Simulation summary

crystal  space group  method  remark  energy of mixing from CdS and ZnS in the P63mc structure [meV/atom]
trigonal Zn5CdS6  P31m  PBE0  doubtful: it includes the strain energy of another functional's geometry  6.461